Computed values

Formula; Case; Functional; Remark; Adsorption free energy in the harmonic approximation at 200 °C and 10 Pa [eV]; Adsorption free energy in the harmonic approximation at 300 °C and 10 Pa [eV]; Adsorption free energy in the harmonic approximation at 400 °C and 10 Pa [eV]
cyclic surface species [CH2CH2CH2CH2CH2CH2] on the Al termination of Al3Ti(110); -; r²SCAN+rVV10//rev-vdW-DF2; the same calculation in rev-vdW-DF2 missed its lab check on binding energies; 0.71; 0.93; 1.14
AlHI2 adsorbed on Mo(110); -; r²SCAN+rVV10//rev-vdW-DF2; "the same calculation in rev-vdW-DF2 missed its lab check on binding energies; a bond is so stretched that an adsorbate may be little more than its pieces; some starts fell apart, so it may be short-lived"; -3.25; -2.98; -2.72
adsorbed TiCl4 on Si–Ti-terminated C54-TiSi2(131) (lattice constants ordered a < b < c); -; r²SCAN+rVV10//rev-vdW-DF2; the same calculation in rev-vdW-DF2 missed its lab check on binding energies; -2.15; -1.88; -1.61
CH3CH(OH)CH2NCH2 adsorbed on Ni-terminated δ-Ni2Si(100) (axes b < a < c); -; rev-vdW-DF2; this method missed its lab check on binding energies; -0.48; -0.20; 0.08
CH2CHCCH adsorbed on Al-terminated Al3Ta(110); -; RPBE//rev-vdW-DF2; the same calculation in rev-vdW-DF2 missed its lab check on binding energies; 0.29; 0.60; 0.91
SiCl2_ads on rhodium (211); -; RPBE//rev-vdW-DF2; "the same calculation in rev-vdW-DF2 missed its lab check on binding energies; some starts fell apart, so it may be short-lived"; -1.51; -1.25; -0.99
adsorbed HCl on Al/Ni-terminated NiAl(110); -; rev-vdW-DF2; this method missed its lab check on binding energies; 0.70; 0.89; 1.08
CH3I adsorbed on Al-terminated RuAl(100); -; rev-vdW-DF2; this method missed its lab check on binding energies; 0.58; 0.79; 0.99
CH2CHCHCH2 adsorbed on Si-terminated t-MoSi2(112); -; rev-vdW-DF2; this method missed its lab check on binding energies; -0.86; -0.57; -0.29
TaF5 on Si-terminated TaSi2(10-12); -; optB88-vdW//rev-vdW-DF2; the same calculation in rev-vdW-DF2 missed its lab check on binding energies; 0.38; 0.62; 0.86
SiBrCl3 adsorbed on Si-terminated ZrSi2(021) (axes c < a < b); -; optB88-vdW//rev-vdW-DF2; the same calculation in rev-vdW-DF2 missed its lab check on binding energies; 0.75; 0.99; 1.24
SiCl3OC(CH3)(CHC(CH3)(O)) adsorbed on Co/Si-terminated CoSi(100); -; rev-vdW-DF2; "this method missed its lab check on binding energies; a lower, chelated state may have been missed"; -0.64; -0.32; 0.00
CH3_ads on nickel (111); -; rev-vdW-DF2; this method missed its lab check on binding energies; -0.96; -0.72; -0.48
SiO adsorbed on Ru(0001); -; RPBE//rev-vdW-DF2; the same calculation in rev-vdW-DF2 missed its lab check on binding energies; -0.92; -0.68; -0.44
adsorbed PF3 on Al/Ir-terminated IrAl(110); -; rev-vdW-DF2; this method missed its lab check on binding energies; -0.68; -0.43; -0.18
I* on Si-terminated PtSi(011) (lattice axes b < a < c); -; r²SCAN+rVV10//rev-vdW-DF2; the same calculation in rev-vdW-DF2 missed its lab check on binding energies; -1.89; -1.69; -1.49
cyclic surface species [C(CHCH3)CHCHCHCH] on the Si termination of NiSi2(111); -; RPBE//rev-vdW-DF2; the same calculation in rev-vdW-DF2 missed its lab check on binding energies; 0.59; 0.89; 1.19
SiH2F2 surface species on NiSi(010) with Ni and Si in the outermost layer (axis lengths b < a < c); -; rev-vdW-DF2; this method missed its lab check on binding energies; 0.41; 0.67; 0.92
CpH adsorbed on Cu(111); -; rev-vdW-DF2; this method missed its lab check on binding energies; 0.63; 0.88; 1.13
chd adsorbed on Mo/N-terminated β-Mo2N(001); chd: 1,3-cyclohexadiene; rev-vdW-DF2; this method missed its lab check on binding energies; -1.37; -1.08; -0.79
CH3NHCH2CH2N(CH3)CH3 adsorbed on Si-terminated CoSi2(111); -; r²SCAN+rVV10//rev-vdW-DF2; the same calculation in rev-vdW-DF2 missed its lab check on binding energies; -0.44; -0.13; 0.19
Al(N(CH3)2)I2 adsorbed on Al-terminated θ-CuAl2(001); -; optB88-vdW//rev-vdW-DF2; the same calculation in rev-vdW-DF2 missed its lab check on binding energies; -1.01; -0.71; -0.42
HF_ads on cobalt (0001); -; rev-vdW-DF2; this method missed its lab check on binding energies; 0.72; 0.90; 1.07
cyclo-CH2CH2CH2CHCH_ads at the Al/Co-terminated CoAl(110) surface; -; optB88-vdW//rev-vdW-DF2; the same calculation in rev-vdW-DF2 missed its lab check on binding energies; 0.07; 0.35; 0.63
adsorbed N2H4 on Hf/N-terminated HfN(100); -; optB88-vdW//rev-vdW-DF2; "the same calculation in rev-vdW-DF2 missed its lab check on binding energies; the program warned about an electronic state"; -0.21; 0.05; 0.30
NO on Si-terminated Mo3Si(110); -; optB88-vdW//rev-vdW-DF2; the same calculation in rev-vdW-DF2 missed its lab check on binding energies; -1.12; -0.89; -0.65
Al(CH3CH(CH3)O)(N(CH3)2)2 adsorbed on Al-terminated γ-TiAl(110); -; rev-vdW-DF2; this method missed its lab check on binding energies; -1.35; -0.99; -0.64
HBr adsorbed on Si-terminated t-WSi2(112); -; rev-vdW-DF2; this method missed its lab check on binding energies; 0.71; 0.91; 1.11
NO_ads on iridium (211); -; r²SCAN+rVV10//rev-vdW-DF2; the same calculation in rev-vdW-DF2 missed its lab check on binding energies; -1.83; -1.59; -1.36
SiCl3I adsorbed on Ru/Si-terminated CsCl-type RuSi(110); -; r²SCAN+rVV10//rev-vdW-DF2; the same calculation in rev-vdW-DF2 missed its lab check on binding energies; 0.44; 0.69; 0.94
CH3Cl adsorbed on Si-terminated Mo5Si3(110); -; optB88-vdW//rev-vdW-DF2; the same calculation in rev-vdW-DF2 missed its lab check on binding energies; 0.70; 0.92; 1.15
SiBr3Cl on Si-terminated NbSi2(10-12); -; r²SCAN+rVV10//rev-vdW-DF2; the same calculation in rev-vdW-DF2 missed its lab check on binding energies; 0.80; 1.06; 1.32